DFT results

Mg3Pd4Al [I4/mmm], neutral Pd-on-Mg antisite (14-fold site), 32-atom cell by DFT (r2SCAN) (remark: doubtful: a label or description may not fit the structure that was computed) -> mean outward shift of the defect site's first shell of neighbours 0.002 Å
TiAl2 [Cmmm] by SOGGA -> density of states within about 0.4 eV of the Fermi level 0.494 states/eV per atom
Mg₅In₂Ga [No. 139] by hybrid DFT (HSE06) (remark: doubtful: it includes the strain energy of another functional's geometry) -> energy of formation -0.1 eV/atom
W3S4Te2 [Cm], sheet, 2 layers by r2SCAN+D3(BJ) -> mean distance to the nearest neighbour 2.472 Å, height between the outermost atoms 10.21 Å, mean spacing of the layers 6.684 Å
ZnIn₄P₄S [No. 160] by DFT (r2SCAN) -> lattice constant a 4.127 Å, lattice constant c 50.18 Å, density 4.580 g/cm³, mean distance to the nearest neighbour 2.484 Å, shortest distance between two atoms 2.314 Å
Ni₃Ge₄ (001) [No. 12], d_slab = 14.0 Å by HISS -> density of states within about 0.2 eV of the Fermi level 0.362 states/eV per atom
YAgS₂ (112̄0) [No. 156], d_slab = 4.0 Å by hybrid DFT (HSE06) -> calculated smallest direct gap 3.466 eV
NiAuSn₃ (110) [No. 14], d_slab = 9.2 Å by DFT (PBEsol) -> work function 4.2 eV
RbGaF3 [P-1] by DFT (PBEsol) (remark: doubtful) -> hole mass (harmonic mean over directions) 5.111 m_e
Ru2OsP12 [P1] by DFT (r2SCAN) -> volume 16 Å³/atom
FePt3 [P4/mmm], Na substituting for Fe, 1 in 8 by DFT (r2SCAN) -> lattice constant a 3.906 Å, lattice constant c 3.861 Å, mean distance from the doped site to its 12 nearest neighbours 2.793 Å, change in volume per atom 0.527 %
Pb₆S₂TeSe₃ [No. 8] by hybrid DFT (HSE06) -> calculated band gap 0.8 eV
GaO (gallium monoxide) [No. 71], (010)-oriented surface, d_slab = 7.9 Å by SCAN+rVV10 -> calculated band gap 2.4 eV
CoS₂O₆F₂ (cobalt(II) fluorosulfate) [No. 147], two-dimensional crystal, N = 2 layers by HISS -> calculated band gap 6.5 eV
SrMgAg₅ [No. 119] by MS-B86bl -> density of states within about 0.2 eV of the Fermi level 0.383 states/eV per atom
La6In2C [Fm-3m], neutral In interstitial, 36-atom cell by DFT (PBEsol) -> density of states within about 0.4 eV of the Fermi level 0.983 states/eV per atom
ordered Cd₀.₅Zn₀.₅Se₀.₇₅Te₀.₂₅ (112̄0) [No. 160], d_slab = 10.5 Å by vdW-DF3-opt2 (remark: doubtful: it includes the strain energy of another functional's geometry) -> surface energy 0.4 J/m2
Nb₂Cr₃Co [No. 166], neutral Co-on-Nb antisite defect, supercell size: 24 atoms by HISS -> density of states within about 0.4 eV of the Fermi level 0.368 states/eV per atom, spin polarisation near the Fermi level 0.98 %, net spin moment of the cell 19.44 μB, largest spin moment on one atom 2.255 μB
GaB₂As₃ [No. 8] by DFT (PBEsol) (remark: doubtful: it relaxed to a cell whose proportions differ from the given one's by over 8%) -> bulk modulus 109 GPa
Ca₂CuFeO₃S (100) [No. 129], d_slab = 9.4 Å by DFT (PBEsol) -> mean distance to the nearest neighbour 2.076 Å, distance between the film's outermost nuclei 7.987 Å, shortest distance between two atoms 1.834 Å
Y₃AsP₂O₁₂ [No. 21] by hybrid DFT (HSE06) (remark: doubtful: the cell and its end members may not have kept one structure) -> energy of mixing from YPO4 and YAsO4 in the P6222 structure 1.919 meV/atom
Na₂BSO₄F₃ [No. 2], N-on-O substitution (site 2 of 4), 4.17% N substitution by WC -> net spin moment of the cell 1 μB, largest spin moment on one atom 0.770 μB
NaAuGe [No. 44], Pd-on-Au substitution, 1 out of 8 by SevenNet-l3i5 (machine-learned potential) -> substitution energy -0.1 eV
ordered CdSe₀.₆Te₀.₄ (010) [No. 160], d_slab = 6.6 Å by DFT (r2SCAN) -> ionization energy 5.7 eV
LaPdP (112̄0) [No. 194], d_slab = 4.2 Å by DFT (r2SCAN) -> electron affinity 3.0 eV
Ca₂ZnNBi [No. 123] by hybrid DFT (HSE06) -> calculated band gap 0.0 eV
PtPd₃Al₃Ge [No. 146], Li-on-Pd substitution, 1 out of 12 by HISS -> density of states within about 0.4 eV of the Fermi level 0.220 states/eV per atom
Ti₂IrGe₂ [No. 12] by TM (remark: doubtful: it includes the strain energy of another functional's geometry) -> energy of formation -0.7 eV/atom
WMoS3Se [Cm], sheet, 1 layer by DFT (LDA) -> calculated smallest direct gap 1.639 eV
Pt₂Cu₃Al₂ [No. 160] by DFT (LDA) (remark: doubtful: it includes the strain energy of another functional's geometry) -> energy of formation -0.2 eV/atom
Ir7Ni [Fm-3m], Ru substituting for Ir (next to 12 Ir), 1 in 28 by hybrid DFT (HSE06) -> density of states within about 0.4 eV of the Fermi level 0.580 states/eV per atom, spin polarisation near the Fermi level -19.65 %, net spin moment of the cell 10.85 μB, largest spin moment on one atom 1.307 μB
ZrNi₄P₂ (001) [No. 136], d_slab = 5.3 Å by DFT (PBEsol) -> work function 4.5 eV